r²SCAN predicts that TaNbGa2 [Pmc21] has a reflectance (λ = 450 nm) of 48 %, a reflectance (λ = 550 nm) of 49 %, a reflectance (λ = 633 nm) of 51 % and a reflectance (λ = 650 nm) of 52 %.

r²SCAN predicts that Sr2RuIrSi2 [P-4m2] has a magnetization M of 0.1 μB/atom.